DFT results

We ran r²SCAN on Co4NiPtGa6 in I4/mmm, no. 139 and found that its volume is 12.2 Å³/atom.